According to HSE06 on r2SCAN geometries, an O atom (bonded to 1 In, 1 Ga and 1 Zn; to 2 In, 1 Ga and 1 Zn without the defect; 3.71 Å from the defect) at interstitial H (charge -1; as a hydroxyl; nearest metals Ga at 2.4 Å, In at 2.7 Å, Ga at 2.8 Å, Ga at 3.0 Å and Ga at 3.0 Å) in amorphous In-Ga-Zn oxide (In:Ga:Zn = 3:2:1) (remark: such values missed their lab check; a learned potential made the glass; metals trap two of the electrons, and in HSE06 such forms are almost never as stable as charge +1) has a ¹⁷O NMR quadrupolar coupling parameter C_Q of 3.63 MHz. According to r2SCAN with semicore states, an O atom (bonded to 1 In and 3 Zn at 1.95 to 2.05 Å) in In-Zn-O in the amorphous phase (In:Zn at. ratio 1:5) (undefected host, quenched structure no. 6) (remark: such values missed their lab check; a learned potential made the glass) has a ¹⁷O NMR quadrupolar coupling parameter C_Q of -3.49 MHz. At the LAK on r2SCAN geometries level, an O atom (bonded to 1 In and 2 Ga; 3.71 Å from the defect) at interstitial H (charge +1; as a hydroxyl; nearest metals Ga at 2.4 Å, Ga at 2.4 Å, Zn at 2.4 Å, Ga at 2.8 Å and Zn at 3.1 Å) in amorphous InGaZnO_x (In/Ga/Zn molar ratio 1/4/1) (remark: such values missed their lab check; a learned potential made the glass) shows a ¹⁷O NMR quadrupolar coupling parameter C_Q of 5.31 MHz. At the LAK on r2SCAN geometries level, an O atom (bonded to 2 In and 1 Ga at 1.79 to 2.17 Å) in amorphous In-Ga oxide (In:Ga = 1:5) (defect-free, quenched sample 8) (remark: such values missed their lab check; a learned potential made the glass) shows a ¹⁷O NMR quadrupolar coupling parameter C_Q of 5.02 MHz. According to HSE06 on r2SCAN geometries, an O atom (bonded to 1 Ga and 3 Zn; to 1 Ga and 2 Zn without the defect; 2.75 Å from the defect) at interstitial H (charge -1; as H on metal; nearest metals Zn at 1.6 Å, Ga at 1.8 Å, Ga at 2.6 Å, Ga at 3.2 Å and In at 3.2 Å) in amorphous InGaZnO_x (In/Ga/Zn molar ratio 1/2/1) (remark: such values missed their lab check; a learned potential made the glass; usually not the lowest form at this charge; includes a lasting rearrangement of the glass) has a ¹⁷O NMR quadrupolar coupling parameter C_Q of -3.59 MHz. At the r2SCAN meta-GGA level, an O atom (bonded to 1 In, 1 Ga and 2 Zn; 3.89 Å from the defect) at an O vacancy with one H 3.6 Å away (charge -1; as H on metal; the missing O was bonded to 4 Zn; the metals nearest to the vacant site are Zn at 1.6 Å, In at 1.6 Å, Zn at 1.9 Å, Zn at 3.3 Å and Zn at 3.5 Å) in amorphous InGaZnO_x (In/Ga/Zn molar ratio 1/3/6) (remark: such values missed their lab check; a learned potential made the glass; metals trap two of the electrons, and in HSE06 such forms are almost never as stable as charge +1) shows a ¹⁷O NMR quadrupolar coupling parameter C_Q of -3.32 MHz and an electric-field-gradient (EFG) asymmetry η of 0.71. At the r2SCAN meta-GGA level, an O atom (bonded to 1 In and 2 Ga; 1.74 Å from the defect) at an O vacancy holding two H (charge +2; as one H on metal and a hydroxyl; the missing O was bonded to 3 Ga; nearest metals Ga at 1.9 Å, Ga at 2.0 Å, Ga at 2.4 Å, In at 3.3 Å and Ga at 3.3 Å) in In-Ga-O in the amorphous phase (In:Ga at. ratio 1:1) (remark: such values missed their lab check; a learned potential made the glass) shows a ¹⁷O NMR quadrupolar coupling parameter C_Q of -3.31 MHz and an electric-field-gradient (EFG) asymmetry η of 0.57. At the HSE06 on r2SCAN geometries level, an O atom (bonded to 3 In and 1 Ga; to 2 In and 1 Ga without the defect; 2.74 Å from the defect) at an O vacancy with one H 2.6 Å away (charge -1; as H on metal; the missing O was bonded to 2 In and 1 Ga; the metals nearest to the vacant site are In at 1.4 Å, In at 1.9 Å, Ga at 2.2 Å, In at 3.4 Å and In at 3.4 Å) in In-Ga-O in the amorphous phase (In:Ga at. ratio 2:1) (remark: such values missed their lab check; a learned potential made the glass; metals trap two of the electrons, and in HSE06 such forms are almost never as stable as charge +1; the sign means little, as η is near 1) shows a ¹⁷O NMR quadrupolar coupling parameter C_Q of 2.87 MHz. At the LAK on r2SCAN geometries level, an O atom (bonded to 2 In and 1 Ga; 3.43 Å from the defect) at interstitial H (charge -1; as a hydroxyl; nearest metals Ga at 2.3 Å, Ga at 2.4 Å, Ga at 2.6 Å, Ga at 3.0 Å and In at 3.3 Å) in amorphous In-Ga oxide (In:Ga = 1:2) (remark: such values missed their lab check; a learned potential made the glass; metals trap two of the electrons, and in HSE06 such forms are almost never as stable as charge +1) shows a ¹⁷O NMR quadrupolar coupling parameter C_Q of 4.41 MHz. According to r2SCAN meta-GGA, an O atom (bonded to 3 Ga; 2.66 Å from the defect) (the lower in coupling of 2 such) at an O vacancy holding two H (charge 0; as two H on metals; the missing O was bonded to 3 Ga; nearest metals Ga at 1.7 Å, Ga at 1.9 Å, Ga at 2.3 Å, Ga at 3.3 Å and Ga at 3.4 Å) in Ga-Zn-O in the amorphous phase (Ga:Zn at. ratio 5:1) (remark: such values missed their lab check; a learned potential made the glass) has a ¹⁷O NMR quadrupolar coupling parameter C_Q of 4.02 MHz and an electric-field-gradient (EFG) asymmetry η of 0.43. According to HSE06 on r2SCAN geometries, an O atom (bonded to 2 Ga and 1 Zn; 3.68 Å from the defect) at an O vacancy (charge +2; the missing O was bonded to 2 Ga and 1 Zn; nearest metals Ga at 1.9 Å, Zn at 2.0 Å, Ga at 2.7 Å, Ga at 3.3 Å and Zn at 3.4 Å) in amorphous Ga-Zn oxide (Ga:Zn = 1:1) (remark: such values missed their lab check; a learned potential made the glass; the sign means little, as η is near 1) has a ¹⁷O NMR quadrupolar coupling parameter C_Q of 5.02 MHz. According to LAK on r2SCAN geometries, an O atom (bonded to 2 Ga and 1 Zn; 3.51 Å from the defect) at an O vacancy (charge +2; the missing O was bonded to 1 In, 1 Ga and 1 Zn; nearest metals Zn at 1.7 Å, Ga at 1.9 Å, In at 2.3 Å, Ga at 3.5 Å and Ga at 3.8 Å) in amorphous InGaZnO_x (In/Ga/Zn molar ratio 2/3/1) (remark: such values missed their lab check; a learned potential made the glass) has a ¹⁷O NMR quadrupolar coupling parameter C_Q of 5.79 MHz. At the LAK on r2SCAN geometries level, an O atom (bonded to 3 In and 1 Zn; 2.87 Å from the defect) at an O vacancy (charge +2; the missing O was bonded to 2 In and 2 Zn; nearest metals Zn at 2.1 Å, In at 2.4 Å, Zn at 2.5 Å, In at 2.7 Å and In at 3.2 Å) in In-Zn-O in the amorphous phase (In:Zn at. ratio 2:1) (remark: such values missed their lab check; a learned potential made the glass) shows a ¹⁷O NMR quadrupolar coupling parameter C_Q of 3.14 MHz. According to LAK on r2SCAN geometries, an O atom (bonded to 2 In and 1 Zn at 1.88 to 2.08 Å) in amorphous InGaZnO_x (In/Ga/Zn molar ratio 3/1/1) (undefected host, quenched structure no. 5) (remark: such values missed their lab check; a learned potential made the glass) has a ¹⁷O NMR quadrupolar coupling parameter C_Q of 4.95 MHz. At the r2SCAN meta-GGA level, an O atom (bonded to 2 Ga and 1 Zn; 3.24 Å from the defect) at an O vacancy with two H 3.4 and 5.8 Å away (charge +2; as one H on metal and a hydroxyl; the missing O was bonded to 2 Ga and 1 Zn; the metals nearest to the vacant site are Ga at 1.7 Å, Ga at 2.0 Å, Zn at 2.2 Å, Ga at 3.3 Å and Zn at 3.4 Å) in Ga-Zn-O in the amorphous phase (Ga:Zn at. ratio 2:1) (remark: such values missed their lab check; a learned potential made the glass; includes a lasting rearrangement of the glass) shows a ¹⁷O NMR quadrupolar coupling parameter C_Q of 5.87 MHz and an electric-field-gradient (EFG) asymmetry η of 0.59. At the HSE06 on r2SCAN geometries level, an O atom (neighbours Ga at 1.90 Å (which has 4 O), Zn at 2.02 Å (4 O), In at 2.13 Å (5 O), In at 2.32 Å (5 O); 1.67 Å from the defect) at an O vacancy (charge +2; the missing O was bonded to 2 In, 1 Ga and 1 Zn; nearest metals Ga at 1.6 Å, Zn at 2.1 Å, In at 2.6 Å, In at 2.8 Å and Zn at 3.4 Å) in amorphous InGaZnO_x (In/Ga/Zn molar ratio 2/1/2) (remark: such values missed their lab check; a learned potential made the glass) shows a ¹⁷O NMR quadrupolar coupling parameter C_Q of -2.78 MHz and an electric-field-gradient (EFG) asymmetry η of 0.72.